First-principles data

compound & symmetry & case & theory & result \\
\hline
zinc-blende SiGe & - & under biaxial strain of +2.4% in the (110) plane & DFT (PBEsol) & lowest q = 0 optical phonon frequency ν$_{opt}$ (minus sign if imaginary) 384.5 cm^-1 \\
K3Mo2OBr10 & I4/mmm & - & MACE-MPA-0 (machine-learned potential) & lowest q = 0 optical phonon frequency ν$_{opt}$ (minus sign if imaginary) -324.7 cm^-1 \\
LaB6 & Pm-3m & at 2.5 GPa & PET-MAD-S 1.6 (machine-learned potential) & lowest q = 0 optical phonon frequency ν$_{opt}$ (minus sign if imaginary) 138.6 cm^-1 \\
hexagonal Rb$_4$CuSbBr$_3$ & P$\bar{6}$m2 & - & PET-OMat-S (machine-learned potential) & lowest q = 0 optical phonon frequency ν$_{opt}$ (minus sign if imaginary) -25.19 cm^-1 \\
TaVO4 & P-421m & - & PET-OMat-S (machine-learned potential) & lowest q = 0 optical phonon frequency ν$_{opt}$ (minus sign if imaginary) 123.6 cm^-1 \\
orthorhombic Li$_4$TiS$_3$O & Cmc2$_1$ & - & SevenNet-l3i5 (machine-learned potential) & lowest q = 0 optical phonon frequency ν$_{opt}$ (minus sign if imaginary) 36.17 cm^-1 \\
trigonal Cs$_2$PdC$_2$ & P$\bar{3}$m1 & - & PBE+rVV10L & lowest q = 0 optical phonon frequency ν$_{opt}$ (minus sign if imaginary) 26.58 cm^-1 \\
HfSiO4 & F-43m & +2% biaxial strain in the (001) plane, other dimensions held & SevenNet-l3i5 (machine-learned potential) & lowest q = 0 optical phonon frequency ν$_{opt}$ (minus sign if imaginary) 114.8 cm^-1 \\
rhombohedral InGaSeTe & R3m & under biaxial strain of -1.2% in the (0001) plane & PBE+D3(BJ) & lowest q = 0 optical phonon frequency ν$_{opt}$ (minus sign if imaginary) 41.33 cm^-1 \\
rutile-type ZrO$_2$ & - & - & rigid-ion Morse (force field) & lowest q = 0 optical phonon frequency ν$_{opt}$ (minus sign if imaginary) 145.7 cm^-1 \\
cubic PbTiO3 & Pm-3m & - & DFT-LDA & lowest q = 0 optical phonon frequency ν$_{opt}$ (minus sign if imaginary) -132.5 cm^-1 \\
Al3InN4 & Pm-3m & - & DFT-LDA & lowest q = 0 optical phonon frequency ν$_{opt}$ (minus sign if imaginary) 189.9 cm^-1; average ε$_∞$ 5.938 \\